DFT results

crystal	symmetry	system	method	remark	result
ordered CuZnAs0.25P0.75	P-43m	-	PBEsol	-	DOS within ~0.4 eV of E_F 0.095 states/eV per atom
B2 ZnAu	-	under 5 GPa pressure	r2SCAN+SOC	-	DOS within ~0.2 eV of E_F 0.221 states/eV per atom; average v_F 14.98 10⁵ m/s
ordered InTe0.5Se0.5	-	2D sheet	PBE+D3(BJ)	doubtful	E_vac − E_CBM 3.76 eV
Ti3SnS8	P-4	-	SevenNet-0 (machine-learned potential)	without LO-TO splitting	maximum zone-center phonon frequency (no LO-TO splitting) 411 1/cm
B4N3P	Pmm2	-	GFN1-xTB (tight binding)	-	volume per atom 10.3 Å³ per atom
Cr2OTeCl2	Pmm2	-	PBE	doubtful: it includes the strain energy of another functional's geometry	formation energy -0.94 eV atom⁻¹
NbZrCN	P4/mmm	-	WC	-	electronic DOS g(E_F) 0.351 states/eV per atom; average v_F 7.914 10⁵ m/s
dilithium metasilicate	Cmc2_1	-	PBE0@PBE	-	calculated direct gap E_g,dir 8.304 eV